Calculated properties

Within DFT-r2SCAN, GeTiCSn [P3m1] (lattice parameters set to GeSiCSn values) (remark: doubtful: the gap is so narrow that the bands may be crossed or inverted) is found to have a computed direct band gap of 0.423 eV.
Within DFT-HSE06, TiSiC2 [P3m1] (ε_biax = +1.6% in the (11-20) plane, all other strains zero) is found to have a computed direct band gap of 1.722 eV.